DFT-PBEsol predicts that Ti2ZrPb3O9 in Pmm2, No. 25 (+1% biaxial strain in the (001) plane) has a strain energy E_s of 1.419 meV/atom and an average in-plane stress (tensile positive) of 1.750 GPa.